Calculated properties

titanium disilicide (space group Fddd), random vacancies on the Si sublattice, c = 11.9/100 per lattice site, or 18% relative to Si sites only by PBEsol (remark: the lattice partly rebuilt itself on relaxing; a cell changed shape, which a film might not allow; not fully relaxed) => typical distance from Ti to the nearest Ti 2.95 Å, typical distance from Ti to the nearest Si 2.51 Å, typical distance from Si to the nearest Si 2.47 Å
otherwise clean Si(001)-(2×1) with one subsurface C atom directly below the reaction site, reaction Cl* + H* → HCl(g) (recombinative desorption) at the two atoms of one dimer (Si-Cl and Si-H), surface cell area 2.36 nm² by r2SCAN+rVV10 => zero-point correction to the reaction energy (to the separated products) -0.08 eV
Ba3 Cr1 N3 (space group P6₃/m), r²SCAN geometry by LAK (remark: the structure isn't fully relaxed) => mean Fermi velocity 3.62 ×10⁵ m/s
gaseous BMe3(OH2), name: aquatrimethylboron by ωB97M-V without VV10//ωB97X-D3(BJ) (remark: not checked against measurements) => mean static electronic polarizability 9.60 Å³
regular Hf-O bond near the a-HfO₂/a-In₂O₃ interface, 2.0 Å into the amorphous HfO2 from interface 1, total charge 0, reaction: Hf-O + H2 → Hf-H + H-O by RPBE (remark: one path at one site in one model; an end point may not be fully relaxed; the path dips below its end; the products have a lower arrangement; not checked against measurements) => energy of the final state relative to the neutral site alone and H2 in the gas 2.00 eV
P21/c monoclinic phase of ZrO₂ with Si dopants on 6.25% of cation sites and Ce co-dopants on 6.25%, stress-free, Zr₂₈Si₂Ce₂O₆₄ SQS supercell, one configuration by r2SCAN+rVV10 (remark: not checked against measurements; the monoclinic phase is strongly distorted) => shortest edge of the pseudocubic cell 5.143 Å, middle edge of the pseudocubic cell 5.150 Å, longest edge of the pseudocubic cell 5.389 Å
hcp Ru (415̄2) twin boundary by r2SCAN + Landauer transport (remark: this method missed its lab check) => specific resistance 0.707 fΩ m², mean electron reflection probability 51.6 %, Landauer conductance per area 0.7309 ×10¹⁵ S/m²
cleavage of the (CH₃)₂CHNHC(CH₃)₂–H bond in gas-phase HNiPr₂, parent molecule: diisopropylamine by PBE0-D3(BJ)//ωB97X-D3(BJ) (remark: not checked against measurements) => bond dissociation energy at 0 K 3.57 eV
gas-phase dissociation AlH2(OMe)⁺ → AlH(OMe) + H⁺ by ωB97M-V//ωB97X-D3(BJ) (remark: not checked against measurements) => dissociation energy at 0 K 7.30 eV
N on O's site in amorphous In-Ga oxide (In:Ga = 1:2), at an O site originally bonded to Ga at 1.78 Å, In at 2.05 Å, In at 2.12 Å by DD-PBE0 (remark: a learned potential made the glass; not checked against measurements, and a related check on crystals missed; a single hole may be bound too weakly; one site in one model) => transition level below conduction band (0/-1) 0.79 eV, transition level above valence band (0/-1) 3.06 eV
HfO2 (space group Pca21), F on O's site next to a vacancy of O, in its lowest form at each charge by r2SCAN (remark: not checked against measurements) => relaxation volume (charge -1, Fermi level at the valence band top) 0.9 Å³, relaxation volume (charge -1, Fermi level at the conduction band bottom) -0.8 Å³, slope of the formation energy with tensile biaxial strain in the (001) plane (charge -1, Fermi level at the valence band top) 3 meV/%, slope of the formation energy with tensile strain under uniaxial stress along [100] (charge -1, Fermi level at the valence band top) 25 meV/%
gaseous MoCl4⁻, quartet, anion of: molybdenum tetrachloride by ωB97M-V//ωB97X-D3(BJ) (remark: the doublet is spin-contaminated, so the true gap may differ much) => electronic energy of the doublet relative to the quartet 0.43 eV
lanthanum-doped wurtzite Al₀.₇₅Sc₀.₂₅N (8.33% of cation sites), (0001)-oriented film at -3% epitaxial strain, biaxial, one Al₃₂Sc₁₂La₄N₄₈ special quasirandom structure, uniform switching through the hexagonal layered (h-BN-type) phase by HSE06 on r2SCAN+rVV10 geometries => calculated band gap (at the transition state) 2.6 eV
Ni substituting for Al at the Σ5 (210)[001] symmetric tilt grain boundary in CsCl-type NiAl, most stable site, one antisite atom per 0.73 nm² by r2SCAN => shortest Ni-Ni distance from the antisite atom 2.53 Å, shortest Ni-Al distance from the antisite atom 2.61 Å, Bader charge of the Ni antisite atom -0.62 e, Hirshfeld magnetic moment of the Ni antisite atom 0.00 μB, Voronoi volume of the Ni antisite atom 13.3 Å³
electron-impact dissociative attachment of CH₃CHF₂ gas forming CHF₂CH₂ and H⁻, parent molecule: 1,1-difluoroethane by B2GP-PLYP-D3(BJ)//ωB97X-D3(BJ) (remark: not checked against measurements) => thermochemical threshold energy at 0 K 3.85 eV
monoclinic gallium oxide, Ge interstitial (Geᵢ), in the lowest-energy configuration along its migration path by r2SCAN (remark: a rival form or path lies close; not checked against measurements) => relaxation volume (charge +2, Fermi level at the valence band top) 19.2 Å³, relaxation volume (charge +2, Fermi level at the conduction band bottom) 33.7 Å³